Bi2ScSbSe2Te4, ultrathin sheet, biaxial strain ε∥ = +6% by hybrid DFT (HSE06) -> calculated minimum direct band gap 1.415 eV
WRuO4 (Cmmm) by DFT (PBEsol) -> longest O–X distance (X = first-shell neighbor) 2.013 angstrom